DFT results

ordered Hf0.25Zr0.75Al [#8] by SG4 => E_form -0.46 eV atom⁻¹
MoNbSi4C6 [#156] by MACE-MPA-0 (machine-learned potential) (remark: doubtful: the cell is unstable against strain in DFT) => K_0 178 GPa
MoLuO4Cl [#2], under biaxial strain of +2% in the (001) plane by r2SCAN (remark: without LO-TO splitting) => maximum zone-center phonon frequency (no LO-TO splitting) 954 cm-1
cobalt monosilicide (CoSi) [#71], with the lattice vectors of RuSi by PBEsol => avg. NN distance r_NN 2.384 Å, average Co-site bond length (6 nearest neighbors) 2.435 Å